Calculated properties

With one-shot HSE06 on r2SCAN+rVV10 orbitals and geometries, we obtain for a free-standing (001) film of 6 cation layers cut from polar orthorhombic (Pca21) HfO2 (polar axis c, 1×2 cell, with 2 × (OH⁻ added on the positive face and H⁺ added on the negative face), doped with 1 Zr for Hf per 52 Å² cell, dopants in the outermost cation layer at the polarization's positive face) (remark: not checked against measurements) a solution energy (taking up monoclinic ZrO2 and giving off monoclinic HfO2) of -0.076 eV per Zr.